Simulation summary

the gas-phase dissociative electron attachment e⁻ + Mo(NtBu)2(OH)2 → Mo(NtBu)2(OH) + OH⁻ was studied in ωB97M-V//ωB97X-D3(BJ) (remark: not checked against measurements), where its thermodynamic threshold (T = 0 K) equals 2.58 eV.
the H-transfer step from adsorbed CHNH to the W(110) surface, CHNH* → CNH* + H* was studied in rev-vdW-DF2 (remark: not checked against measurements), where its energy change of the surface reaction, each species adsorbed on its own equals -0.01 eV.
Ag at the Σ13 (320)[001] symmetric tilt grain boundary in fcc Cu (0.69 nm² per solute atom) was studied in r²SCAN (remark: only its sign was checked against measurements), where its change in Griffith work of interfacial separation per solute atom (Rice-Wang, negative if embrittling), solute at the energetically preferred site on either fracture surface equals -0.18 eV and its change in work of separation per unit area (solute at its most stable site on either fracture surface) equals -0.04 J/m².
The etch step (*O)2SiF2 + CF4(g) → (*O)SiF3 + *OCF3 (CF4 breaking the Si-O back bond) on α-quartz SiO2(0001) slab terminated with 9.7 fluorine atoms per nm² (in-plane cell area of 1.44 nm²) was studied in rev-vdW-DF2//r²SCAN+rVV10 (remark: not checked against measurements), where its adsorption energy E_ads before reaction (negative = exothermic) equals -0.15 eV, its reaction energy ΔEr (product relative to isolated reactants) equals 1.64 eV and its energy change on forming the product from the separated reactants at the most favourable site identified equals 1.21 eV.